Calculated properties

| crystal | system | functional | remark | result |
|---|---|---|---|---|
| surface reaction CH3OH(ads) → CH3(ads) + OH(ads) on CO-covered Ru(0001) (9.8 CO per nm²) | surface cell area 1.02 nm² | r2SCAN+rVV10//rev-vdW-DF2 | the same calculation in rev-vdW-DF2 missed its lab check on clean surfaces' barriers; the barrier may be too high, as the path starts above the reactants' lowest state | barrier height from the adsorbed reactant to the transition state 2.04 eV; transition-state energy relative to the separately adsorbed products 2.54 eV; ETS − E(gas-phase reactant) 0.83 eV; transition-state destabilisation relative to the clean surface, both energies referenced to the gas (positive = less stable) -0.08 eV |
| conversion of adsorbed Rh(acac)3 into adsorbed Rh(acac)2 plus adsorbed acac on Rh(111) covered beforehand with 3.8 CO per nm² | 1.57 nm² cell, acac: acetylacetonate | r2SCAN+rVV10//rev-vdW-DF2 | the same calculation in rev-vdW-DF2 missed its lab check on clean surfaces' barriers; the energy of spin polarization is rev-vdW-DF2's; DFT didn't follow the whole path; the slab's lower magnetic state isn't used | barrier height from the adsorbed reactant to the transition state 1.33 eV |
| dissociation of adsorbed NH3 into adsorbed NH2 and H on Ir(211) at an EtCp precoverage of 1.6 nm⁻² | surface cell area 1.82 nm² | RPBE//rev-vdW-DF2 | - | barrier height from the adsorbed reactant to the transition state 0.91 eV; transition-state energy relative to the separately adsorbed products 1.59 eV |